Task: estimate the r²SCAN+rVV10 with HSE06 band edges + a hydrogenic model with r²SCAN's band mass result for Se-site I in cadmoselite (CdSe) (remark: spin-orbit coupling matters here, and is left out; this method missed its lab check).
Answer: (0/+) thermodynamic transition level above the valence band edge 1.57 eV and (0/+) thermodynamic transition level below the conduction band edge 0.02 eV

Task: estimate the rev-vdW-DF2 + harmonic transition-state theory result for F in-diffusion at the Ni-terminated δ-Ni2Si(100) surface (axis setting b < a < c, 1.9 F atoms nm⁻², from the most stable adsorption site to that in the 0–2.15 Å depth window) (remark: not checked against measurements; rough, as the saddle is mainly a motion of other atoms; the saddle leads to a state with a displaced host atom).
Answer: log10 k (k in s⁻¹) at 200 °C -27.1, log10 k (k in s⁻¹) at 300 °C -20.2 and log10 k (k in s⁻¹) at 400 °C -15.4

Q: What does transition-state theory on RPBE with r²SCAN+rVV10's prefactor give for a single Au adatom at a B step (with a triangular microfacet) of Re(0001) (remark: the same calculation in r2SCAN+rVV10 missed its lab check on barriers)?
A: The Γ_hop per path for step descent at 25 °C is 2.4e+09 s⁻¹, the Γ_hop per path for step descent at 100 °C is 7.5e+09 s⁻¹ and the Γ_hop per path for step descent at 250 °C is 2.7e+10 s⁻¹.

Q: What does PBEsol on HSE06 geometries give for Si-site Cd in quartz (SiO2) [P3221] (charge +1, spin 3/2, about C1 symmetry, nucleus: Si with 4 O at 1.60 to 1.67 Å, 1.67 Å from the atom with the most spin) (remark: a lower, rearranged state exists)?
A: The Voronoi spin population of the atom is 0.002 electrons.

Task: estimate the HSE06 hybrid DFT result for O-site Br in beta-Ga2O3 [C2/m] (charge +2, spin 1/2, on the O site with 3 Ga at a mean 1.91 Å, about C1 symmetry, nucleus: O with 3 Ga at 1.93 to 2.16 Å, with the most spin) (remark: this charge is never the stable one).
Answer: local p-channel spin population (PAW-sphere projection) 0.545 electrons

Q: What does rev-vdW-DF2//r²SCAN+rVV10 give for the reaction P2(g) → P2* (adsorption of a growth species) on bare AlAs(001)-c(4×4)β (calculated in a cell of 1.28 square nanometers) (remark: not checked against measurements; a bond of the slab itself opens)?
A: The E_ads (negative = bound) is -0.72 eV.

Q: What does LAK on r²SCAN geometries give for an O atom (bonded to 2 Ga and 1 Zn; 2.65 Å from the defect) at an O vacancy holding two H (charge +2; as one H on metal and a hydroxyl; the missing O was bonded to 2 Ga and 1 Zn; nearest metals Ga at 1.8 Å, Ga at 2.1 Å, Zn at 2.5 Å, Ga at 2.9 Å and Ga at 3.1 Å) in amorphous Ga-Zn mixed oxide with a molar Ga-to-Zn ratio of 5:1 (remark: such values missed their lab check; a learned potential made the glass)?
A: The ¹⁷O quadrupolar coupling constant C_Q is 4.50 MHz.

Q: What does r2SCAN meta-GGA give for a Pt interstitial in orthorhombic SrBi2Ta2O9 [Cmc21] (remark: a lower state may be missing; the spin is unsure)?
A: The number of unpaired electrons in the +5 charge state is 1, the number of unpaired electrons in the +4 charge state is 0.0, the number of unpaired electrons in the +2 charge state is 0.0 and the local magnetic moment on the Pt atom in charge state +5, within its PAW sphere is 0.29 μB.

Q: What does rev-vdW-DF2 give for Hf(NH)F4* + H* → Hf(NH)F3* + HF* on HfN(100) (Hf/N termination) (remark: this method missed its lab check; freeing the products takes more than this barrier; only an estimate, as no saddle converged; a reactant or product has no intact minimum)?
A: The reaction barrier referenced to the separately adsorbed reactants is 2.92 eV.

Q: What does RPBE on rescaled PBEsol geometries give for the Co solute atom at the (111) surface of Pt [Fm-3m] (unreconstructed stepped (332) surface, 12.8 Å wide terraces, close-packed B steps with triangular microfacets, one first-layer Pt at the terrace center replaced by Co every 8.3 Å parallel to the step)?
A: The μ(Co) is 2.2 μB.

Q: What does optB88-vdW//rev-vdW-DF2 give for CH3O on (211)-oriented rhodium with a preadsorbed MeCp density of 1.7 × 10¹⁴ cm⁻² (1.78 nm² of surface per periodic cell) (remark: the same calculation in rev-vdW-DF2 missed its lab check on clean surfaces; the layer has a lower arrangement that the search missed; the clean surface's cell may differ in width)?
A: The adsorption energy penalty vs. the clean surface (positive = weaker binding) is 0.07 eV.

Task: estimate the HSE06 on r²SCAN geometries result for a Zn atom (bonded to 4 O; 3.97 Å from the defect) at interstitial H (charge +1; as a hydroxyl; nearest metals Zn at 2.3 Å, In at 2.4 Å, Ga at 2.6 Å, In at 2.6 Å and Ga at 2.8 Å) in amorphous InGaZnO_x (In/Ga/Zn molar ratio 1/2/1) (remark: such values missed their lab check; a learned potential made the glass).
Answer: ⁶⁷Zn quadrupole coupling constant (C_Q) 25.1 MHz

Q: What does HSE06 hybrid DFT give for the Se-O pair (Se_Si–O_i) in diamond cubic Si [Fd-3m] (charge +1, spin 1/2, about Cs symmetry, nucleus: Si with 1 O at 1.60 Å, 2 Si at 2.32 Å and 1 Se at 2.44 Å, 4.09 Å from the atom with the most spin) (remark: probably depends on the cell's size)?
A: The Voronoi spin population of the atom is 0.063 electrons, the spin-up minus spin-down s occupation in the atom's PAW sphere is 0.002 electrons, the local p-channel spin population (PAW-sphere projection) is 0.017 electrons and the d-projected spin magnetization within the atom's PAW sphere is 0.002 electrons.

Task: estimate the r2SCAN meta-GGA result for a single interstitial W atom in a-SiO2 (for q = +3, averaged over cells with only the lowest-energy site of each counted) (remark: a learned potential made the glass).
Answer: QTAIM charge of W 2.00 e and total magnetization 3 μB

Task: estimate the r2SCAN meta-GGA result for silicon diffusion along the Σ11 (113)[1-10] symmetric tilt grain boundary in face-centered cubic aluminum (remark: this method missed its lab check).
Answer: activation energy for migration of the Si–vacancy pair on Al sites along [1-10] 0.39 eV, activation energy for migration of the Si–vacancy pair on Al sites along [33-2] 0.76 eV, barrier to silicon migration by an interstitial or interstitialcy mechanism along [1-10] 0.73 eV and barrier to silicon migration by an interstitial or interstitialcy mechanism along [33-2] 0.94 eV

Q: What does ωB97M-V//ωB97X-D3(BJ) give for the gas-phase reaction of Rh(CH2CHCH2)(CO)2 with CH4 giving the oxidative-addition product RhH(CH2CHCH2)(CH3)(CO)2 (remark: this method missed its lab check on transition metals' reaction enthalpies; a species has a lower, rearranged form)?
A: The enthalpy change from reactants to products at 298 K is 112.6 kJ/mol, the reaction free energy ΔG at 100 °C and 1 bar is 166.8 kJ/mol, the reaction free energy ΔG at 200 °C and 1 bar is 181.1 kJ/mol, the reaction free energy ΔG at 300 °C and 1 bar is 195.1 kJ/mol and the reaction free energy ΔG at 400 °C and 1 bar is 208.8 kJ/mol.

Q: What does r²SCAN with half a core hole give for an O atom (neighbours In at 2.06 Å (which has 6 O), In at 2.07 Å (5 O), In at 2.13 Å (5 O)) in amorphous In-Zn mixed oxide with a molar In-to-Zn ratio of 5:1 (non-defective cell, melt-quench realization 6, spectrum broadened by 1 eV, photon energies calibrated using the experimental ZnO peak) (remark: such values missed their lab check; a learned potential made the glass)?
A: The X-ray absorption onset E_onset at the O K edge (0.25 Mb criterion) is 531.20 eV, the absorption-weighted mean photon energy ⟨E⟩ at the O K edge from 528 to 548 eV is 538.38 eV, the O K-edge XAS peak position (1st of 2 peaks) is 533.8 eV and the hν at the 2nd of 2 O K-edge absorption maxima is 536.9 eV.

Q: What does rev-vdW-DF2 give for CHC(O)CO/Ir(100)?
A: The net Bader charge of the adsorbate is -0.60 e, the work function change upon adsorption at one adsorbate per 1.19 nm² is 0.10 eV and the highest adsorbate normal-mode frequency (harmonic approximation) is 2971 cm^-1.

Q: What does HSE06 hybrid DFT give for C substituting for O together with added H near the amorphous SiO2/amorphous InGaZnO4 interface (structural model 2) (6.6 Å into the a-InGaZnO4 from interface 1) (remark: one site in one model)?
A: The total spin magnetic moment (q = -1) is 0.00 μB.

Q: What does r²SCAN + T-matrix and Boltzmann transport give for Ga-site Ti in zinc-blende GaAs [F-43m] (neutral charge state with 1 unpaired electron) (remark: this method missed its lab check; leaves out scattering by the defect's spin or reorientation)?
A: The lattice thermal conductivity (LTC) with 1 × 10^17 defects/cm^3 at T = 300 K is 42.5 W/m·K, the phonon thermal conductivity at 300 K and a defect density of 1 × 10¹⁸ cm⁻³ is 42.2 W/m·K, the phonon contribution to the thermal conductivity at 300 K with 1 × 10¹⁹ defects per cm³ is 39.3 W/m·K, the lattice heat conductivity for 1 × 10²⁰ defects per cubic centimetre at 300 K is 27.3 W/m·K and the 300 K lattice thermal conductivity at a defect density of 1E21 cm-3 is 12.1 W/m·K.

Q: What does ωB97M-V//ωB97X-D3(BJ) give for TaI5 + BCl3 → TaClI4 + BCl2I (gas-phase ligand exchange)?
A: The quantum tunnelling correction factor at 100 °C from the Eckart model for the highest transition state is 1, the quantum tunnelling correction factor at 200 °C from the Eckart model for the highest transition state is 1, the quantum tunnelling correction factor at 300 °C from the Eckart model for the highest transition state is 1 and the quantum tunnelling correction factor at 400 °C from the Eckart model for the highest transition state is 1.

Q: What does PBEsol on HSE06 geometries give for the Ca-W pair (Ca_Hf–W_Hf) in m-HfO2 (charge -2, spin 1, about C1 symmetry, nucleus: O with 1 W at 1.97 Å, 1 Hf at 2.00 Å and 1 Ca at 2.34 Å, 1.97 Å from the atom with the most spin)?
A: The ¹⁷O isotropic hyperfine coupling constant is 1.90 MHz, the ¹⁷O anisotropic hfi parameter (A∥ − a)/2 is -2.72 MHz, the ¹⁷O nuclear quadrupole coupling e²Qq/h is -2.43 MHz and the Voronoi spin population of the atom is 0.076 electrons.

Task: estimate the r2SCAN meta-GGA result for an O atom (bonded to 1 In and 3 Zn; 3.47 Å from the defect) at interstitial H (charge -1; as H on metal; nearest metals Zn at 1.6 Å, In at 2.2 Å, Zn at 2.4 Å, Zn at 3.1 Å and In at 3.3 Å) in amorphous In-Zn mixed oxide with a molar In-to-Zn ratio of 1:2 (remark: such values missed their lab check; a learned potential made the glass; usually not the lowest form at this charge).
Answer: ¹⁷O quadrupolar coupling constant C_Q 2.35 MHz and EFG asymmetry parameter η 0.55

Task: estimate the r²SCAN+rVV10 result for the band of the bend of OH bonded to two Al (mixed with the bend of OH bonded to two Al and Ru; the lower in wavenumber of 2 such; one mode per cell) at the reacting site after the step O-H* + RuCp2 → O-Ru(C5H5)* + CpH on hydroxylated α-Al2O3(0001), with 15.3 bridging OH per nm² (1.4 nm² cell) (remark: the product may have lower forms; less sure, as it couples to atoms that were held).
Answer: portion of the band attributable to the stated motion 44 %

Q: What does PBEsol on r²SCAN geometries give for an extra Sn atom in amorphous ZrO2 (mean over cells' lowest sites) (remark: not checked against measurements; a learned potential made the glass)?
A: The (2+/4+) thermodynamic transition level above the valence band edge is 1.85 eV and the (0/2+) thermodynamic transition level above the valence band edge is 2.93 eV.

Q: What does DD-r²SCAN give for Ag on Sn's site in rutile SnO2 [P42/mnm] (net spin 0 μB at charge +1 and 1 μB at charge 0) (remark: a lower electronic state was found; such values missed their lab check)?
A: The E_rel (q = +1, from the q = 0 geometry) is 0.87 eV, the Huang–Rhys factor S for relaxation in charge state +1 from the geometry of charge state 0 is 16, the effective phonon energy at charge +1, +1/0 configuration coordinate is 48 meV, the E_rel (q = 0, from the q = +1 geometry) is 0.95 eV, the Huang–Rhys factor S for relaxation in charge state 0 from the geometry of charge state +1 is 18 and the effective phonon energy at charge 0, +1/0 configuration coordinate is 46 meV.

Task: estimate the rev-vdW-DF2 result for Re_5 on single-layer MoTe2 (best structure from the search, no reaction with the substrate) (remark: the same calculation in r2SCAN+rVV10 missed its lab check; rests on an intact structure that is metastable against reacting with the surface).
Answer: formation energy per metal atom (reference: bulk metal) 3.40 eV, per-atom atomization energy of the supported cluster, to free atoms and the bare surface 4.68 eV and ΔE of fission into supported clusters of size 3 and 2 5.41 eV

Task: estimate the DD-PBE0 on HSE06 geometries result for Ge-site vanadium in argutite (GeO2) (charge -1, spin 1, about D2h symmetry, nucleus: Ge with 6 O at 1.84 to 1.93 Å, 2.87 Å from the atom with the most spin, mean of 2 alike).
Answer: e²qQ/h of ⁷³Ge -25.3 MHz and Voronoi spin population of the atom 0.007 electrons

Q: What does r²SCAN on r²SCAN+rVV10 geometries give for an O atom (bonded to O, and to Ge of the surface; one of 2 alike) of intact adsorbed O3 on bare Ge(100), with buckled dimers (p(2×2)) (coverage 0.78 per nm²) (remark: at best metastable, as a reacted form is lower)?
A: The Bader charge on O in the ground state is -0.57 e and the range (max − min) of O 1s shifts over like atoms in the initial-state approximation is 0.07 eV.

Task: estimate the DD-PBE0 on HSE06 geometries result for the C-vacancy pair (C_B–V_N) in h-BN [P63/mmc] (at the measured lattice, charge +1, spin 1/2, about C2v symmetry, nucleus: N with 3 B at 1.42 to 1.45 Å, 4.03 Å from the atom with the most spin, mean of 2 alike).
Answer: ¹⁴N isotropic hyperfine coupling constant 10.6 MHz, ¹⁴N anisotropic hyperfine constant b (A∥ = a + 2b) 1.51 MHz, ¹⁴N nuclear quadrupole coupling constant -0.36 MHz and Voronoi spin population of the atom 0.020 electrons

Q: What does ωB97X-D3(BJ) give for the gas-phase protolysis Ga(CH3)3 + CH3CH2OH → Ga(CH3CH2O)(CH3)2 + CH4?
A: The ΔS‡(298 K, 1 bar) relative to separated reactants on the singlet surface is -170.4 J/(mol K) and the ΔZPE‡ (singlet, relative to separated reactants) is -3.9 kJ/mol.

Q: What does r²SCAN with HSE06 band edges + a polaron self-interaction correction give for Hf-site Be in HfSiO4 [I41/amd] (remark: such peaks were too low in GaN)?
A: The luminescence band maximum for radiative capture of an electron by the defect with charge -1 is 3.94 eV.